{"formula": "excess oxygen atom in a-Ni60Nb40", "case": "in one cell, at the highest saddle of the easiest endless path, with nearby atoms Ni 1.89, Nb 2.02, Nb 2.03, Ni 2.17, Nb 2.29, Nb 2.57 Å away", "xc": "DFT (r2SCAN)", "remark": "a learned potential made the glass", "O imaginary frequency, lowest of 3 modes, frozen-host approximation [cm-1]": 162, "median of the three oxygen vibration frequencies in the frozen-host approximation [cm-1]": 386, "vibration frequency of the stiffest of the three oxygen modes in a static host [cm-1]": 665}
{"formula": "zincblende SiC", "case": "Ag_{Si}, 3C polytype, charge +1, spin 1, about C3v symmetry, nucleus: Ag with 4 C at 2.13 to 2.14 Å, part of the defect, 2.13 Å from the atom with the most spin", "xc": "DD-PBE0 on HSE06 geometries", "remark": "transition-metal guests' couplings missed their lab check; the orbital term is left out, and may be large", "¹⁰⁷Ag dipolar hyperfine coupling T (A∥ = a_iso + 2T) [MHz]": 11.7}
{"formula": "H-free amorphous silicon oxycarbide with 9 at.% C (Si42C10O64 model)", "case": "reaction Si-O + CH3OH → Si-OCH3 + H-O of one molecule with one Si-O bond, state: pre-reaction complex, site: one bond selected for low TS energy, length: 1.67 Å, attacked Si neighbours: 4 O, leaving O neighbours: 2 Si, bond angle at leaving O: 158°", "xc": "r2SCAN+rVV10", "remark": "the glass is a bond-switching model; other bonds change too", "QTAIM charge of the attacked Si center [e]": 3.25, "Bader effective charge of the departing O atom [e]": -1.63, "Bader charge of the molecule-derived O [e]": -1.30, "Bader charge on the transferred H atom [e]": 0.68}
{"formula": "missing oxygen atom near the interface of o-HfO2(100) on a-SiO2", "case": "1.8 Å into orthorhombic HfO2 from interface 2, site bonded to 3 Hf", "xc": "DFT (r2SCAN)", "remark": "one site in one model; shallow levels aren't counted", "q_stable at EF = E_VBM of orthorhombic HfO2 [e]": 2, "stable charge q for EF at the CBM of orthorhombic HfO2 [e]": -2}
{"formula": "sapphire (Al2O3)", "case": "nearest-neighbor C_{Al}–C_{O} pair, charge 0, spin 1/2, about C1 symmetry, nucleus: O with 1 C at 1.36 Å and 3 Al at 1.93 to 2.23 Å, 2.36 Å from the atom with the most spin", "xc": "r2SCAN on HSE06 geometries", "remark": "in a test radical the isotropic part was over 25% off the all-electron value", "¹⁷O Fermi contact term [MHz]": -16.4, "anisotropic ¹⁷O hyperfine coupling constant b (A∥ = a + 2b) [MHz]": -5.23}
{"formula": "OH on GaN(0001) with 0.75 F per top Ga atom", "case": "molecularly adsorbed at 0.95 per nm²", "xc": "r2SCAN+rVV10", "remark": "a self-trapped state could be lower; the gap nearly closes, so it's sensitive to the cell and method; the slab has an unscreened polarization field; a bond of the surface opens", "E_def,surf [eV]": 1.46, "E_def(adsorbate) [eV]": 0.01, "interaction energy of the deformed adsorbate and surface [eV]": -3.63, "E_ads,nl (nonlocal dispersion part of the adsorption energy) [eV]": -0.18, "ΔE_ZPE on adsorption [eV]": 0.15, "highest adsorbate harmonic frequency [cm-1]": 3784}
{"formula": "the gas-phase abstraction Ni(tmeda)Cl2 + Cl → Ni(CH3N(CH3)CH2CHN(CH3)CH3)Cl2 + HCl", "case": "tmeda: tetramethylethylenediamine", "xc": "PBE0-D3(BJ)//ωB97X-D3(BJ)", "remark": "the same calculation in ωB97M-V missed its lab check on transition metals' reaction enthalpies; spin-contaminated", "enthalpy change from reactants to products at 298 K [kJ/mol]": -74.2}
{"formula": "rearranged form of amorphous SiO2 with F", "case": "one impact of a neutral 25 eV H atom, incident along the normal, on a line that passes 0.56 Å from F 1.4 Å below the top and 0.92 Å from Si 2.3 Å below the top, slab at 0 K, depths below the host's highest atom, negative above it", "xc": "r2SCAN molecular dynamics", "remark": "one trajectory, not a mean; a learned potential made the glass", "distance from the projectile to the nearest atom at 68.4 fs [Å]": 3.11}
{"formula": "amorphous In-Ga-Zn oxide (In:Ga:Zn = 4:1:1)", "case": "O atom (bonded to 3 In and 1 Zn at 2.04 to 2.19 Å), defect-free, quenched sample 7", "xc": "DFT (r2SCAN)", "remark": "such values missed their lab check; a learned potential made the glass", "electric quadrupole coupling constant C_Q of the O-17 nucleus [MHz]": -2.10, "electric field gradient asymmetry parameter": 0.45}
{"formula": "amorphous Ga-Zn oxide (Ga:Zn = 1:1)", "case": "Zn atom (neighbours O at 1.92, 2.11 and 2.14 Å; H at 1.57 Å; nearest metal Ga at 2.85 Å; 1.57 Å from the defect) at an O vacancy holding one H (charge -1; as H on metal; the missing O was bonded to 1 Ga and 2 Zn; nearest metals Zn at 1.5 Å, Zn at 2.1 Å, Ga at 2.7 Å, Ga at 2.9 Å and Ga at 3.4 Å)", "xc": "r2SCAN ΔSCF", "remark": "not checked against measurements; a learned potential made the glass; metals trap two of the electrons; without the cell's charged background, about 0.2 eV higher per unit of positive charge", "core-electron binding energy shift ΔCEBE of Zn 2p from the Zn mean in the defect-free film [eV]": 0.33}
{"formula": "ordered Ga0.75Al0.25P", "sg": "P-43m", "case": "Gd_{Al}, ordered alloy", "xc": "r2SCAN with HSE06 band edges", "sole stable charge state [e]": 0.00}
{"formula": "β-Si3N4(10-10) slab capped with 4.5 NH2/nm² and 4.5 NH/nm²", "case": "etch step (*N)3Si(NH2) + HF(g) + NH3(g) → (*N)2SiF(NH2) + *NH + NH3(g) (HF breaking the Si-N back bond, with NH3 as the proton's relay), supercell cross-section 1.32 nm²", "xc": "RPBE//r2SCAN+rVV10", "remark": "not checked against measurements", "total binding energy of the two coadsorbed reactants relative to the free molecules and surface (negative if bound) [eV]": -0.71, "ΣE(isolated products) − ΣE(isolated reactants) [eV]": -0.17, "ΔEr for the most favorable site identified (isolated reactants → isolated products) [eV]": -0.45}